Relaxed structures from a DFT study of these cases:
- interstitial S in RuO2 (P42/mnm)
- a neutral O vacancy in RuO2 (P42/mnm)
- S trapped at a vacancy of O in RuO2 (P42/mnm)
- a neutral Ru vacancy in RuO2 (P42/mnm)
- S trapped at a vacancy of Ru in RuO2 (P42/mnm)
- S migration by the interstitial mechanism in RuO2 (P42/mnm)

They can include metastable forms, forms that only their symmetry keeps from distorting, and reference structures, such as a clean host or a free molecule. Many lattices were held, and may come from another functional. Learned potentials proposed many of the starting structures, and made any amorphous part.

A supercell (96 O, 47 Ru and 1 S atoms), relaxed in r2SCAN:
144
Lattice="8.9758 8.9758 0 -8.9758 8.9758 0 0 8.9758 9.3422" pbc="T T T"
O 1.447 1.476 0
O -1.402 3.179 0.001
Ru 0.006 4.505 0.001
O -3.128 5.862 0
O 1.37 5.863 0
O 5.872 5.873 0
O -5.855 7.604 0
O -1.374 7.606 0
O 3.113 7.604 0
O 7.644 7.739 0.001
Ru -4.482 8.987 0
Ru 0 8.971 0
Ru 4.463 8.974 0
S 8.638 8.974 0
O -3.108 10.349 0
O 1.362 10.35 0
O 5.772 10.392 0
O -5.844 12.105 0
O -1.367 12.094 0
O 3.102 12.096 0
Ru -4.468 13.473 0
Ru -0.008 13.472 0
Ru 4.471 13.469 0
O 1.382 14.829 0
O 8.108 9.745 1.28
Ru 6.665 11.279 1.522
O 0.875 3.63 1.553
O -0.873 5.372 1.558
O 3.622 5.366 1.553
Ru -2.252 6.734 1.555
Ru 2.243 6.733 1.559
O -3.612 8.111 1.555
O 0.873 8.102 1.561
O 5.353 8.105 1.554
O -0.869 9.844 1.563
O 3.595 9.847 1.56
O -5.35 9.855 1.56
Ru -6.731 11.223 1.551
Ru -2.233 11.218 1.562
Ru 2.229 11.223 1.561
O -3.6 12.592 1.556
O 0.863 12.595 1.556
O 5.335 12.611 1.577
O 3.613 14.331 1.571
O -0.875 14.354 1.562
Ru -2.26 15.708 1.591
Ru 2.257 15.698 1.562
O 0.92 16.978 1.717
Ru -0.004 4.49 3.109
O 1.369 5.864 3.119
O -1.377 7.606 3.11
O 3.113 7.609 3.118
Ru -4.481 8.985 3.118
Ru -0.001 8.973 3.122
Ru 4.485 8.984 3.112
O -3.107 10.346 3.125
O 5.869 10.35 3.089
O 1.362 10.353 3.121
O -5.85 12.108 3.104
O -1.364 12.091 3.126
O 3.102 12.087 3.129
O 7.61 12.073 3.082
Ru -4.481 13.46 3.104
Ru -0.003 13.467 3.12
Ru 4.483 13.455 3.132
O -3.121 14.833 3.108
O 1.398 14.797 3.132
O 5.852 14.833 3.112
O -1.384 16.574 3.133
O 3.15 16.566 3.124
Ru 0.034 17.895 3.09
O 1.358 19.313 3.088
O -0.863 18.808 4.645
O -0.88 5.362 4.665
Ru -2.256 6.735 4.662
O -3.612 8.112 4.675
O 0.87 8.105 4.684
O -0.862 9.833 4.697
O -5.365 9.854 4.665
O 3.61 9.854 4.677
Ru -6.745 11.219 4.652
Ru -2.228 11.21 4.687
Ru 2.231 11.22 4.69
O -3.604 12.584 4.669
O 0.862 12.585 4.684
O 5.371 12.585 4.673
O -5.354 14.336 4.655
O -0.88 14.338 4.678
O 3.622 14.337 4.687
Ru -6.722 15.703 4.675
Ru -2.256 15.711 4.68
Ru 2.254 15.703 4.668
O -3.613 17.087 4.667
O 0.87 17.081 4.658
Ru -2.229 20.186 4.656
O 0.862 21.56 4.658
O -1.383 7.598 6.209
O -5.874 12.086 6.213
O 3.126 12.108 6.238
Ru -4.493 13.454 6.211
Ru -0.003 13.466 6.234
Ru 4.495 13.461 6.238
O -7.578 14.796 6.211
O -3.124 14.832 6.23
O 1.369 14.841 6.223
O 5.855 14.834 6.234
O -5.826 16.565 6.218
O -1.377 16.581 6.233
O 3.113 16.586 6.225
Ru -0.001 17.949 6.219
Ru -4.481 17.96 6.225
Ru 4.485 17.96 6.231
O -3.108 19.322 6.217
O 1.362 19.328 6.221
O -1.364 21.066 6.216
Ru -0.003 22.442 6.222
Ru 0.036 8.919 6.251
O -3.106 10.35 6.254
O 1.359 10.337 6.254
O -1.365 12.073 6.261
O -8.056 16.978 7.625
Ru 2.245 11.224 7.792
Ru -2.31 11.28 7.821
O -3.64 12.611 7.765
O 0.876 12.607 7.79
O -5.363 14.33 7.771
O -0.873 14.348 7.785
O 3.622 14.342 7.789
Ru -6.719 15.698 7.78
Ru -2.252 15.709 7.787
Ru 2.243 15.71 7.783
Ru 6.717 15.709 7.751
O -3.612 17.086 7.787
O 0.873 17.078 7.781
O 5.354 17.081 7.789
O -5.35 18.831 7.782
O -0.869 18.82 7.778
O 3.596 18.823 7.782
Ru -2.234 20.194 7.78
Ru 2.229 20.198 7.781
O -3.6 21.568 7.786
O 0.863 21.57 7.787
O -0.875 23.33 7.78
O -0.867 9.744 8.064
